Computed values

| formula | symmetry | functional | remark | energy of mixing ΔE$_{mix}$ (reference states: BN and InN, both in space group F$\bar{4}$3m) [meV atom⁻¹] |
|---|---|---|---|---|
| InBN$_2$ | P$\bar{4}$m2, tetragonal | DFT-PBEsol | doubtful: the cell and its end members may not have kept one structure | 592.0 |